DFT results

* the gas-phase abstraction Mo((CH3)3CN)2Cl2 + H → Mo(CH3C(CH2)(CH3)N)((CH3)3CN)Cl2 + H2: ωB97X-D3(BJ) (remark: a species has a lower, rearranged form) partial atomic charge (Hirshfeld) on Mo in product 1 0.70 e
* abstraction MoCl4(g) + GeH3(g) → MoCl3(g) + GeH3Cl(g): ωB97X-D3(BJ) partial atomic charge (Hirshfeld) on Mo in product 1 0.56 e, Ge-Cl bond length in the second product (bond formed by the reaction) 2.15 angstrom, Mayer's bond order for the new germanium-chlorine bond in the second-listed product 1.01, Hirshfeld charge on Ge in the second product 0.33 e